Within HSE06+D3(BJ), a Se vacancy near the interface of amorphous HfO2 on monolayer WSe2 (1.6 Å into the monolayer WSe2 from interface 1, at a site bonded to 3 W) (remark: one site in one model; this method missed its lab check) is found to have a vertical level above valence band of monolayer WSe2 (charge 0 to -1) of 1.35 eV, a relaxation energy after the vertical transition (charge 0 to -1) of 0.23 eV, a vertical level above valence band of monolayer WSe2 (charge -1 to 0) of 0.90 eV, a relaxation energy after the vertical transition (charge -1 to 0) of 0.22 eV and a mass-weighted displacement ΔQ between the charge states (0/-1) of 3.0 amu^½ Å.